formula & system & functional & remark & a$_{iso}$(⁶⁷Zn) [MHz] & smallest-magnitude ⁶⁷Zn A-tensor principal component [MHz] & ⁶⁷Zn hyperfine principal value (intermediate in magnitude) [MHz] & principal ⁶⁷Zn HFCC (largest in magnitude) [MHz] \\
\hline
InGaZnO$_{4}$ in the amorphous phase & Zn atom (neighbours O at 1.91, 1.97, 2.07 and 2.11 Å; nearest metal Ga at 2.85 Å; 5.99 Å from the defect) at an O vacancy (charge +1; the missing O was bonded to 2 Ga and 1 Zn; nearest metals Ga at 1.1 Å, Zn at 2.1 Å, Ga at 2.8 Å, Ga at 3.0 Å and Ga at 3.2 Å) & LAK on r²SCAN geometries & not checked against measurements; a learned potential made the glass; the isotropic part lacks core polarization; this form is never the stable one in HSE06 & -13.6 & -8.3 & -15.7 & -16.9 \\